First-principles data

DFT (r2SCAN) predicts that Sr3Ga3NbSi2O14 (P321) has a ΔE(VB1–VB2) of 0.00 eV.

DFT (r2SCAN) gives rhombohedral Sr6BiAl(BO3)6 (R-3, No. 148) a ΔE(VB1–VB2) of 0.39 eV.